Mo adatom on Ir(100) by r2SCAN+rVV10 → energy change when the adatom swaps with a surface atom -0.042 eV
clean (0001) facet of Ru, inhibitor layer of ethanol (bound by EtOH → C2H5O* + ½ H2), 1.57 nm² cell, 0.6 molecules per nm² by r2SCAN+rVV10 → E$_{vac}$ − E$_F$ 4.68 eV
amorphous In-Zn oxide (In:Zn = 1:5), O vacancy (charge +1; the missing O was bonded to 1 In and 3 Zn; nearest metals Zn at 1.7 Å, Zn at 2.3 Å, Zn at 2.4 Å, In at 2.6 Å and Zn at 3.3 Å) by HSE06 (remark: not checked against measurements; a learned potential made the glass) → energy with respect to the mean of the two adjacent charge states (positive means this state is never stable) 0.84 eV
clean Cu(111) single-crystal surface, ordered monolayer of the phosphonic acid C12H27O3P (R-PO(OH)2 → RPO3H* + ½ H2, R = dodecyl), 3.64 molecules per nm², 1 per cell by rev-vdW-DF2 → n(gauche) for the tail bonds 0 per cell, average number of bonds formed with the substrate 3 per molecule, mean bond length between adsorbate O and surface Cu 2.16 Å
O vacancy with added Cl near the amorphous Al$_2$O$_3$/amorphous InGa$_3$Zn$_2$O$_8$ interface, 0.3 Å into the amorphous InGa3Zn2O8 from interface 1 by HSE06 (remark: one site in one model; includes a wider rearrangement of the stack; a lower structure may be missing; not checked against measurements) → E$_b$(Cl) at E$_F$ = E$_V$ of a-InGa$_3$Zn$_2$O$_8$ (vs. free Cl atom, E$_b$ > 0 means bound) -0.45 eV, binding energy of Cl relative to a free Cl atom (positive if bound), Fermi level at midgap of amorphous InGa$_3$Zn$_2$O$_8$ 0.98 eV, energy released on binding a free Cl atom, with the Fermi level at the conduction-band minimum of amorphous InGa$_3$Zn$_2$O$_8$ 2.41 eV
aqueous [Fe(C3H4N2)(OH)(H2O)4]⁺, octahedral, quintet, ligand bound by 1 ring N, protonated at ring N; ligand, in any protonation state: imidazole by B3LYP-D4/C-PCM with no outer waters → O–H bond length for the most positively charged H 0.971 Å, zero-point energy 475.2 kJ/mol, number of atoms directly bonded to the iron atom 6
adsorbed Ir(CH$_2$CHCH$_2$)(CO)$_3$ on the Si-terminated (011) facet of IrSi (axes chosen so that b < a < c) by rev-vdW-DF2 (remark: this method missed its lab check on binding energies) → harmonic Gibbs free energy of adsorption at 10 Pa and 200 °C -1.29 eV, harmonic Gibbs free energy of adsorption at 10 Pa and 300 °C -0.95 eV, harmonic Gibbs free energy of adsorption at 10 Pa and 400 °C -0.61 eV
surface reaction CH$_3$CH$_2$CHC_ads → CH$_3$CHCHC_ads + H_ads on RhAl(110), Al/Rh termination by r2SCAN+rVV10//rev-vdW-DF2 (remark: not checked against measurements) → reaction energy at infinite separation of the adsorbed species 0.05 eV
alpha-quartz SiO2 [P3221], Al on Si's site next to a vacancy of O, charge 0, spin 1/2, about C1 symmetry, nucleus: O with 2 Si at 1.60 to 1.62 Å, 1.6 Å from the atom with the most spin, the higher in isotropic coupling's size of 2 such by DD-PBE0 on HSE06 geometries (remark: this charge is never the stable one) → ¹⁷O A$_{iso}$ -75.3 MHz, anisotropic ¹⁷O hyperfine coupling constant b (A∥ = a + 2b) -8.38 MHz, electric quadrupole interaction constant eQV_zz/h of O-17 -5.62 MHz, site spin magnetisation (Voronoi-cell integration) 0.056 electrons
As in place of one Ti atom 2.2 Å below the TiN(100) surface by rev-vdW-DF2 (remark: this method missed its lab check on pure metals) → E$_{form}$(As_Ti) with respect to AsH$_3$(g) − 3/2 H$_2$(g) and solid Ti 6.05 eV, segregation energy relative to the equivalent site 4.2 Å below the surface (negative if this site is favored) 0.06 eV
fourth intermediate in the aqueous cleavage of the Si-N bond of Si(NH2)2F-NHSiH3 (a cluster model of silicon nitride) by F⁻, 2 further explicit waters, etchant at 1 mol/L, associative path; at this point: adduct by ωB97M-V/SMD//B3LYP-D4 → Wiberg index of the scissile Si–N bond to the leaving group 0.39, intrinsic atomic orbital partial charge on the central silicon atom 1.82 e, IAO charge on the leaving N -0.96 e, Wiberg bond order (WBO) of the new silicon–oxygen bond 0.60
vapor-phase ligand metathesis of MoO$_2$Br$_2$ with SiH$_2$Cl$_2$ giving MoH(O)$_2$Br and SiHBrCl$_2$ by r2SCAN-D4//ωB97X-D3(BJ) (remark: not checked against measurements) → 298 K reaction enthalpy 55.6 kJ/mol